Computed values

## MgSc4Te4Se (R3m)
r²SCAN+rVV10 results
principal plasma energy ratio ħω_p,mid/ħω_p,max: 1
solar absorptance of a flat surface: 59 %
T_vis (daylight, 10 nm thick film): 64 %
LSPR quality factor −ε′/ε″ (λ = 633 nm): 0.00
spectral reflectance at 633 nm: 20 %
reflectance difference between polarizations at 633 nm: 5 points

## MnIrSn (Cmcm), (010) surface
r²SCAN results
work function: 4.9 eV

## disilicon trioxide (R-3c), gap: HSE06, wavelength: 589, thickness: 500
r²SCAN with independent particles and HSE06's gap, at 589 nm results
index of refraction at λ = 589 nm (if hν is below the direct bandgap): 1.63
double refraction at 589 nm (if that is longer than the direct-gap wavelength): 0.024

## BeCoSbS2 (Pca2_1)
r²SCAN+rVV10 results
formation energy per atom: -0.7 eV per atom